* AuGaSe2 [I-42m], (101) surface, 15.4 Å film: r²SCAN-L ionization potential 5.89 eV
* NiAs-type PtSn [P63/mmc], Cr substituting for Sn, 1 in 16: DFT (r2SCAN) substitution energy 1.18 eV
* Ag₅Sn(100) surface [C2/m], 9.5 Å thick film: PET-OMAD-S (machine-learned potential) surface formation energy 0.81 J m-2
* beta-MoGe₂, Hf_{Mo} center, 1 in every 16 substituted: DFT (PBEsol) density of electronic states g(E) within roughly 0.4 eV on either side of the Fermi level 0.300 states/eV per atom
* CaTi₂Ir₃ [P4/mmm]: DFT (r2SCAN) ΔEf -0.82 eV/atom
* TlCrC₂O₆ [R3̄]: PBEsol+DMFT long-time d-shell moment in the paramagnet (maximum over sites) 2.949 Bohr magnetons, largest instantaneous d-shell moment m_inst 3.087 Bohr magnetons
* Sc₄Ru₂GaSn [R3̄m], Al_{Ga} center, 1 in every 4 substituted: r²SCAN+SOC substitution energy 0.28 eV
* D019 WIr3 [P63/mmc], Zn substituting for Ir, 1 in 18: hybrid DFT (HSE06) density of electronic states g(E) within roughly 0.4 eV on either side of the Fermi level 0.425 states/eV per atom